gaseous [BiCl3]2 by PBE0-D3(BJ) → shortest center-to-ligand Bi-Cl distance 2.425 Å, maximum Bi-Cl distance between the central atom and its ligands 3.155 Å, q_IAO of the central Bi 1.17 e, q(Bi) of the central atom from Bader analysis 1.62 e, central atom–central atom distance 4.031 Å